First-principles data

## SiO2 on (001)-oriented Si0.75Ge0.25 strained to match the silicon lattice, Ge atom (bonded to 4 Si at 2.41 to 2.66 Å; 2.4 Å from the defect's centre; 2.3 Å into the Si0.75Ge0.25 from the interface) at a Ge vacancy (charge 0; 0.5 Å into the Si0.75Ge0.25 from the interface) in a stack
HSE06 ΔSCF results
remark: atoms' shifts narrowly missed their lab check; one small model of the interface; the alloy is an ordered stand-in; atoms move off their sites
Ge 2p CLS vs. the mean BE in the defect-free Si0.75Ge0.25 interior: 0.07 eV